* silanol-terminated SiO2 (α-cristobalite, (101) face) with 4.9 single ≡Si–OH sites per nm², C atom (in a molecule with no bond to the surface; bonded to H, C and N; one of 2 alike) of intact adsorbed imidazole, θ = 0.61 nm⁻²: HSE06 ΔSCF on r2SCAN+rVV10 geometries (remark: not checked against measurements) core-level C 1s binding-energy shift (relative to C bonded to H, C and N in gaseous imidazole, 1.37 and 1.37 Å from its heavy neighbours) -0.06 eV